PBEsol gives Mn6SnBi (P-6m2) a density of states within about 0.2 eV of the Fermi level of 0.879 states/eV per atom, a spin polarisation near the Fermi level of 7.08 % and a largest spin moment on one atom of 1.788 μB.
r²SCAN gives Au$_4$Li (R$\bar{3}$m) a density of states within about 0.2 eV of the Fermi level of 0.266 states/eV per atom.